Pd2TiTe2 (space group P-4m2) | DFT-PBEsol | cell volume per atom 22.8 Å³ per atom
sodium palladium bromide Na2PdBr6 (space group P-31m) | r2SCAN+rVV10 | cell volume per atom 27.3 Å³ per atom
AlGeTe3 (space group R-3) | r2SCAN+D4 | cell volume per atom 29.8 Å³ per atom
Al2HSi3Th3 (space group P-62m) | DFT-r2SCAN | cell volume per atom 21.0 Å³ per atom